HSE06-D3(BJ)//r2SCAN+rVV10 with a ωB97M-V cluster correction run on SiO₂(101) surface (α-cristobalite) bearing 4.9 OH/nm² as single silanols, reaction O-H* + VCl4 → O-VCl3* + HCl (first ligand exchange), cell cross-section 1.63 nm² parallel to the surface (remark: r2SCAN+rVV10 missed its lab check on barriers) finished: ΔE‡ (from the adsorbed state) = 0.73 eV, transition-state energy relative to the separated reactants = -0.02 eV, reverse reaction barrier relative to the adsorbed product state = 0.46 eV, overall energy barrier including desorption (largest rise from any state to a later one) = 0.73 eV